{"formula": "gaseous TeO2F", "case": "name: fluorodioxotellurium", "xc": "binary-encounter-Bethe (BEB) theory on G0W0 levels//ωB97X-D3(BJ)", "remark": "this method missed its lab check", "total electron-impact ionization cross section at the peak [Å²]": 8.20}
{"formula": "In-Ga-Zn oxide (amorphous, 4:1:1 metal atomic ratio)", "case": "O atom (bonded to 3 In and 1 Zn; 2.73 Å from the defect) at an O vacancy holding two H (charge +2; as one H on metal and a hydroxyl; the missing O was bonded to 3 In; nearest metals In at 2.1 Å, In at 2.1 Å, In at 2.2 Å, In at 3.0 Å and In at 3.5 Å)", "xc": "r²SCAN", "remark": "not checked against measurements; a learned potential made the glass; the structure isn't a minimum in HSE06; without the cell's charged background, about 0.2 eV higher per unit of positive charge; with the core hole its sign may differ", "initial-state oxygen 1s core-electron binding energy minus its mean value in the film without defects [eV]": 0.82, "defect-induced initial-state shift in the O 1s binding energy of the same atom [eV]": 0.41}
{"formula": "clean NiO(100) surface", "case": "etch step SF4(g) → F (on 1 Ni) + SF3 (on 2 Ni and 1 O), with the surface's Ni-O parted (SF4 breaking its S-F bond), 1.38 nm² cell", "xc": "RPBE//r2SCAN+rVV10", "remark": "not checked against measurements; no Hubbard U; the path starts from an adduct; the saddle covers only a later part of the step", "reaction barrier with respect to the adsorbed reactant [eV]": 0.39, "transition-state energy vs. reactants at infinite separation [eV]": 0.57, "highest overall barrier between any state and a later state on the energy profile [eV]": 0.57}
{"formula": "interstitially incorporated Co in amorphous Sc₂O₃", "case": "charge +1, Fermi level at mid-gap, mean over cells' lowest sites", "xc": "PBEsol on r2SCAN geometries", "remark": "not checked against measurements; a learned potential made the glass", "E_sol (ref. bulk Co) [eV]": 1.53, "solution energy relative to a free Co atom [eV]": -4.29}
{"formula": "BN", "sg": "P6₃mc", "case": "wurtzite structure, in tension along [0001], other stresses relaxed", "xc": "r²SCAN", "E (small strain) [GPa]": 1051}
{"formula": "amorphous InGaO_x (In/Ga = 2/1)", "case": "In atom (neighbours O at 2.14, 2.17, 2.19, 2.23, 2.30 and 2.34 Å; nearest metal In at 3.10 Å; 2.68 Å from the defect) at interstitial H (charge +1; as a hydroxyl; nearest metals In at 2.4 Å, In at 2.4 Å, In at 2.7 Å, Ga at 2.7 Å and Ga at 2.9 Å)", "xc": "HSE06 ΔSCF on r2SCAN geometries", "remark": "not checked against measurements; a learned potential made the glass; without the cell's charged background, about 0.2 eV higher per unit of positive charge", "EB(In 3d) − ⟨EB(In 3d, defect-free film)⟩ [eV]": 0.22}
{"formula": "amorphous In-Ga-Zn oxide (In:Ga:Zn = 1:1:2)", "case": "Ga atom (bonded to 4 O; 3.44 Å from the defect) at interstitial H (charge -1; as a hydroxyl; nearest metals Ga at 2.3 Å, Zn at 2.4 Å, In at 3.0 Å, Ga at 3.1 Å and In at 3.1 Å)", "xc": "HSE06 on r2SCAN geometries", "remark": "such values missed their lab check; a learned potential made the glass; it may ionize in a larger cell; metals trap two of the electrons, and in HSE06 such forms are almost never as stable as charge +1", "⁷¹Ga C_Q [MHz]": 14.5}
{"formula": "hydroxylated rutile SnO2(110), with 4.7 terminal OH and 4.7 bridging OH per nm²", "case": "etch step *Sn + *OH + HCl(g) + H2O(g) → *Sn-Cl + H2O(g) + H2O(g) (HCl turning OH into H2O, with H2O as the proton's relay), 1.29 nm² cell", "xc": "transition-state theory on rev-vdW-DF2//r2SCAN+rVV10", "remark": "not checked against measurements; a barrierless path may exist; may be too low, as electrons may enter the slab's coarsely sampled conduction band; sensitive to the slab's thickness; the products lie above the transition state", "log₁₀(k / 1 s⁻¹), barrier crossing from an intermediate, T = 25 °C": 2.4, "log₁₀(k / 1 s⁻¹), barrier crossing from an intermediate, T = 250 °C": 6.7, "log₁₀(k / 1 s⁻¹), barrier crossing from an intermediate, T = 600 °C": 9.0}
{"formula": "amorphous InZnO_x (In/Zn = 2/1)", "case": "O atom (bonded to 2 In and 2 Zn; 3.35 Å from the defect) at an O vacancy (charge +2; the missing O was bonded to 3 In and 1 Zn; nearest metals In at 2.0 Å, Zn at 2.4 Å, In at 2.5 Å, In at 2.6 Å and Zn at 3.2 Å)", "xc": "r²SCAN", "remark": "not checked against measurements; a learned potential made the glass; without the cell's charged background, about 0.2 eV higher per unit of positive charge; with the core hole its sign may differ", "initial-state oxygen 1s core-electron binding energy minus its mean value in the film without defects [eV]": 0.78, "defect-induced initial-state shift in the O 1s binding energy of the same atom [eV]": 0.23}
{"formula": "amorphous indium magnesium oxide (In:Mg = 5:1 in atomic ratio) with interstitial hydrogen", "case": "145-atom sample no. 2, Fermi level at the conduction band minimum, against ½H2", "xc": "HISS", "remark": "a learned potential made the glass; the activation energy is too high, to judge by measurements on In-Ga-Zn oxides", "E_f + Em (lowest formation energy, long-range migration barrier), q = +1 [eV]": 0.32}
{"formula": "monolayer MoS2, with one top S in 16 missing", "case": "reaction AlMe3 → AlMe2* + Me* (dissociative adsorption), 1.40 nm² cell", "xc": "r2SCAN+rVV10", "zero-point vibrational energy (ZPVE) correction to the adsorption energy of the reactant before it reacts [eV]": 0.00}
{"formula": "gaseous BMe(OEt)", "case": "name: ethoxo(methyl)boron", "xc": "binary-encounter-Bethe (BEB) theory on G0W0 levels//ωB97X-D3(BJ)", "remark": "not checked against measurements", "total electron-impact ionization cross section Q_ion(50 eV) [Å²]": 11.9, "total electron-impact ionization cross section Q_ion(70 eV) [Å²]": 12.7, "total electron-impact ionization cross section Q_ion(100 eV) [Å²]": 12.4, "total electron-impact ionization cross section Q_ion(200 eV) [Å²]": 9.88, "total electron-impact ionization cross section Q_ion(500 eV) [Å²]": 5.82, "total electron-impact ionization cross section Q_ion(1000 eV) [Å²]": 3.53}
{"formula": "iridium cluster (n = 4) on a bare monoclinic-phase ZrO₂(1̄11) substrate", "case": "unreacted with the surface", "xc": "GGA-PBEsol", "remark": "the same calculation in r2SCAN+rVV10 missed its lab check", "E(heaped or upright) − E(flat-lying) [eV]": -0.64}
{"formula": "NH₂* + O* -> NH* + OH* on Hf/N-terminated HfN (100)", "xc": "harmonic transition-state theory on RPBE//rev-vdW-DF2", "log10 of the forward rate coefficient in s⁻¹ per surface site at 200 °C, for unit coverages of the reactants": 9.0, "log10 of the forward rate coefficient in s⁻¹ per surface site at 300 °C, for unit coverages of the reactants": 9.7, "log10 of the forward rate coefficient in s⁻¹ per surface site at 400 °C, for unit coverages of the reactants": 10.2, "log₁₀(k_−1/s⁻¹), reverse step, per site with θ = 1 for each reacting adsorbate, T = 300 °C": 10.8}
{"formula": "wet-chemical Ge-Si bond oxidation in SiGe (Ge(SiH₃)₂(OH)-SiH₃ cluster) by aqueous H₂O₂ containing HF", "case": "3 further explicit waters, etchant at 1 mol/L, its parts already together, multistep oxidation", "xc": "LC-ωPBE-D3(BJ)/SMD//B3LYP-D4", "remark": "this method missed its lab check; ωB97M-V's barriers for Ge and SiGe are far above those from measured etch rates", "Δ‡G at 25 °C (greatest increase from the reactants or any preceding local minimum) [kJ/mol]": 118.1, "log10 of the Eyring rate constant per bond (s⁻¹) at 25 °C and 1 M preassociated etchant": -7.9}
{"formula": "intermediate in the gas-phase ligand-exchange reaction PtF₆ + BCl₃ → PtClF₅ + BCl₂F", "case": "triplet, whose only reacting bonds are the old Pt-F and the new B-F", "xc": "ωB97X-D3(BJ)", "distance between the B and F atoms that become bonded in the reaction [Å]": 1.52, "Mayer bond order of the B–F bond formed in the reaction": 0.74}